Crystal; Case; Theory; Remark; Result
a-Ta₂O₅ with an OH site density of 4.7 sites/nm²; reaction O-H* + MoOF4 → O-MoF4(OH)*, 1.27 nm² cell; r2SCAN+rVV10; "not checked against measurements; one patch of a glass that a learned potential made; other bonds change too; the slab has a lower form"; adsorbed-product state energy with respect to the isolated reactants (with annealing of the surface) -1.54 eV
reaction CoCp2* → Co(Cp)* + (Cp)* on Co(0001); -; RPBE//rev-vdW-DF2; this method puts whole depositions too far uphill; reaction energy at infinite separation of the adsorbed species -0.71 eV
reaction AlCpCl* → Al(Cp)* + Cl* on Al/Ni-terminated NiAl(110); -; RPBE//rev-vdW-DF2; this method puts whole depositions too far uphill; reaction energy at infinite separation of the adsorbed species -0.01 eV
the reaction NH3* → NH2* + H* on Si-terminated C54-TiSi2(111); -; RPBE//rev-vdW-DF2; not checked against measurements; reaction energy at infinite separation of the adsorbed species -0.21 eV
CHNH(ads) → CNH(ads) + H(ads) on the Ru(101̄5) surface; -; r2SCAN+rVV10//rev-vdW-DF2; not checked against measurements; reaction energy at infinite separation of the adsorbed species -0.65 eV
amorphous Si₃N₄ film surface with NH₂ and NH site densities of 4.3 and 4.3 nm⁻², respectively; "reaction [C2H3O2]* + MoO2Cl2 → Cl* + [C2H3O2]MoO2Cl at a full inhibitor layer of acetic acid (bound by AcOH + NH2* → C2H3O2* + NH3; 4.3 per nm²), less one molecule per cell,, 1.16 nm² cell"; optB88-vdW//r2SCAN+rVV10; "not checked against measurements; its edge-sharing tetrahedra may be unusually reactive; one patch of a glass that a learned potential made; the slab has a lower form"; "reaction energy to the adsorbed products, relative to the separated reactants -0.11 eV; ΔE, separated reactants → separated products 0.29 eV"
the reaction SiHCl* → SiH* + Cl* on Si-terminated CoSi2(111); -; rev-vdW-DF2; not checked against measurements; reaction energy at infinite separation of the adsorbed species 0.06 eV
a-HfO₂ with an OH site density of 6.7 sites/nm²; "reaction O-H* + Hf(MeCp)2Me(OMe) → O-Hf(MeCp)2(OMe)* + CH4 (Hf(MeCp)2Me(OMe) = methoxo(methyl)bis(methylcyclopentadienyl)hafnium) at a full inhibitor layer of acetylacetone (enol) (bound by Hacac + OH* → C5H7O2* + H2O; 3.3 per nm²), less one molecule per cell,, 1.19 nm² cell"; HSE06-D3(BJ)//r2SCAN+rVV10; "not checked against measurements; one patch of a glass that a learned potential made"; reaction energy to the adsorbed products, relative to the separated reactants -1.01 eV
clean TiN(100) surface; "reaction Ru(tmm)(CO)3 → Ru(tmm)(CO)2* + CO* (Ru(tmm)(CO)3 = tricarbonyl(trimethylenemethane)ruthenium) at a full inhibitor layer of CF3COOH (bound by CF3COOH → C2O2F3* + ½ H2; 5.6 per nm²), less one molecule per cell,, 1.78 nm² cell"; r2SCAN+rVV10; not checked against measurements; reaction energy to the adsorbed products, relative to the separated reactants 0.30 eV
the reaction NH* → H* + N* on Al/Rh-terminated RhAl(110); -; r2SCAN+rVV10//rev-vdW-DF2; not checked against measurements; reaction energy at infinite separation of the adsorbed species 0.62 eV
CH₃CH(ads) → CH₂CH(ads) + H(ads) on the Rh(211) surface; -; optB88-vdW//rev-vdW-DF2; not checked against measurements; reaction energy at infinite separation of the adsorbed species -0.17 eV
the reaction HI* + O* → OH* + I* on Si-terminated hexagonal MoSi2(10-11); -; optB88-vdW//rev-vdW-DF2; "not checked against measurements; the surface itself rearranges"; reaction energy at infinite separation of the adsorbed species -1.33 eV